## Ag₃Al₄Ni (space group P4/mmm)
DFT-r2SCAN results
volume: 15 Å³/atom